## (101) surface of α-cristobalite SiO2 with 4.9 Q³ silanols per nm², reaction O-H* + Si(OEt)4 + MeNH2 → O-Si(OEt)3* + EtOH + MeNH2 (first ligand exchange), 1.63 nm² cell
r²SCAN+rVV10 results
d(Si–O) of the new bond in the product: 1.62 Å

## OH/NH-terminated β-Si3N4(0001) (6.0 OH/nm², 6.0 NH/nm²), etch step (*N)2Si(OH)2 + H2O(g) → (*N)Si(OH)3 + *NH (H2O breaking the Si-N back bond; once the site has reacted with 1 H2O; the site also has a dative bond to *NH2), 1.50 nm² cell
r²SCAN+rVV10 results
remark: includes the relief of any strain from the step before; other bonds change too; the surface is metastable, as it has a lower form
d(Si–O) of the new bond in the product: 1.63 Å
d(N–H) of the new bond in the product: 1.02 Å